Formula, Case, Functional, Remark, Result
Mg at the Σ5 (001) twist GB in fcc Rh, "substituting for Rh 1.1 Å from the boundary plane, one solute atom per 0.72 nm²", DFT-r2SCAN, this method missed its lab check, segregation energy from a substitutional site in bulk Rh (negative if bound) -0.14 eV
Ta at the Rh(111)/TiN(111) coincidence interface with N-terminated TiN, "one solute atom per 1.00 nm², matched at 16:13 surface cells, rotated by 13.9°, TiN strained by -0.4% and -0.4%", DFT-PBEsol, "not checked against measurements; an idealized interface, with no sites tried inside the TiN", segregation energy from a substitutional site in bulk Rh (negative if bound) (most stable site) -1.20 eV